Simulation summary

ordered GaAs0.5Sb0.5 (P21), (100) face, 3.8 Å film
functional: DFT-r2SCAN
avg. NN distance rNN: 2.536 Å
film thickness (nucleus to nucleus): 2.808 Å
min. internuclear distance: 2.469 Å

TiNbMnRu (F-43m), (110) face, 4.3 Å film
functional: DFT-r2SCAN
remark: doubtful
avg. NN distance rNN: 2.547 Å
film thickness (nucleus to nucleus): 2.388 Å
min. internuclear distance: 2.504 Å

Pt3Pd (P63/mmc), (0001) face, 4.6 Å film
functional: DFT-r2SCAN
avg. NN distance rNN: 2.715 Å
film thickness (nucleus to nucleus): 2.621 Å
min. internuclear distance: 2.704 Å

TiMoC2 (R-3m), (10-10) face, 5.3 Å film
functional: DFT-r2SCAN
avg. NN distance rNN: 1.979 Å
film thickness (nucleus to nucleus): 4.318 Å
min. internuclear distance: 1.897 Å

KLiZnTe2 (C2/m), (100) face, 6.0 Å film
functional: DFT-PBEsol
avg. NN distance rNN: 2.810 Å
film thickness (nucleus to nucleus): 4.514 Å
min. internuclear distance: 2.639 Å

Sn5S6 (C2/m), (010) face, 11.2 Å film
functional: DFT-r2SCAN
avg. NN distance rNN: 2.567 Å
film thickness (nucleus to nucleus): 9.496 Å
min. internuclear distance: 2.425 Å

Ti2Pd2Sn (R-3m), (0001) surface, 4.7 Å film
functional: DFT-r2SCAN
avg. NN distance rNN: 2.632 Å
film thickness (nucleus to nucleus): 2.713 Å
min. internuclear distance: 2.574 Å

Cr2AlC (R-3m), (11-20) face, 4.2 Å film
functional: DFT-r2SCAN
avg. NN distance rNN: 2.115 Å
film thickness (nucleus to nucleus): 2.887 Å
min. internuclear distance: 1.928 Å

Pd2Te3 (R-3m), (11-20) surface, 8.1 Å film
functional: DFT-r2SCAN
avg. NN distance rNN: 2.618 Å
film thickness (nucleus to nucleus): 6.420 Å
min. internuclear distance: 2.570 Å

BaCa2Au2 (I4/mmm), (100) surface, 9.6 Å film
functional: DFT-r2SCAN
avg. NN distance rNN: 3.013 Å
film thickness (nucleus to nucleus): 7.830 Å
min. internuclear distance: 2.721 Å

NiSeS (P213), (001) face, 8.5 Å film
functional: DFT-r2SCAN
avg. NN distance rNN: 2.274 Å
film thickness (nucleus to nucleus): 7.378 Å
min. internuclear distance: 2.260 Å

NaNiO2 (Pmmn), (100) surface, 7.0 Å film
functional: DFT-r2SCAN
avg. NN distance rNN: 1.945 Å
film thickness (nucleus to nucleus): 5.810 Å
min. internuclear distance: 1.741 Å

Rb2HfCl6 (R-3), (10-11) face, 11.6 Å film
functional: DFT-PBEsol
avg. NN distance rNN: 2.666 Å
film thickness (nucleus to nucleus): 8.650 Å
min. internuclear distance: 2.430 Å

TiIr2 (Cmmm), (100) face, 3.8 Å film
functional: DFT-r2SCAN
avg. NN distance rNN: 2.565 Å
film thickness (nucleus to nucleus): 2.477 Å
min. internuclear distance: 2.543 Å

Ti2Pd2Ag, film with its surfaces parallel to the (100) planes, about 15 Å thick (on the ordered crystal's own axes), with Au for the outermost Pd
functional: DFT-PBEsol
avg. NN distance rNN: 2.650 Å
geometric thickness (center to center of the outermost atoms): 13.53 Å
nearest-neighbour separation between a substitutional atom and the host film: 2.734 Å

PbTe3 (P4/nmm), (100) face, 8.9 Å film
functional: DFT-r2SCAN
avg. NN distance rNN: 2.939 Å
film thickness (nucleus to nucleus): 7.527 Å
min. internuclear distance: 2.694 Å

In8TeS2Se5 (Pm), free-standing 2D crystal, 1 layer
functional: HSE06+D3
avg. NN distance rNN: 2.608 Å
geometric thickness (center to center of the outermost atoms): 5.621 Å
a: 4.024 Å
cell parameter along the b axis: 13.90 Å

Si3C (Cmcm), (001) surface, 5.0 Å film
functional: DFT-r2SCAN
avg. NN distance rNN: 1.819 Å
film thickness (nucleus to nucleus): 3.289 Å
min. internuclear distance: 1.790 Å

Ti2IrGe2 (C2/m), (100) surface, 8.7 Å film
functional: DFT-r2SCAN
avg. NN distance rNN: 2.540 Å
film thickness (nucleus to nucleus): 7.641 Å
min. internuclear distance: 2.409 Å

SrNiSi2 (R3m), (11-20) face, 3.9 Å film
functional: DFT-r2SCAN
avg. NN distance rNN: 2.490 Å
film thickness (nucleus to nucleus): 2.341 Å
min. internuclear distance: 2.274 Å

Ba3TcO6 (C2/m), (010) surface, 9.0 Å film
functional: DFT-r2SCAN
avg. NN distance rNN: 2.116 Å
film thickness (nucleus to nucleus): 8.384 Å
min. internuclear distance: 1.769 Å

Sb2STe2 (Pm), sheet, 2 layers
functional: HSE06+D3
avg. NN distance rNN: 2.731 Å
geometric thickness (center to center of the outermost atoms): 17.69 Å
average layer spacing d_avg: 10.22 Å

ScPd6Sn2 (P-62m), (10-10) face, 19.4 Å film
functional: DFT-r2SCAN
avg. NN distance rNN: 2.666 Å
film thickness (nucleus to nucleus): 17.37 Å
min. internuclear distance: 2.607 Å

ScBiS2 (C2/c), (010) surface, 5.5 Å film
functional: DFT-r2SCAN
avg. NN distance rNN: 2.555 Å
film thickness (nucleus to nucleus): 3.805 Å
min. internuclear distance: 2.451 Å